First-principles data

crystal & symmetry & case & theory & computed band gap [eV] & lab value \\
\hline
rhombohedral magnesium telluride (MgTe) & R3m & at 2 GPa & DFT-PBEsol & 2.59 & MgTe (zincblende, F-43m) at ambient pressure: band gap 3.4 eV (direct, low temperature) \\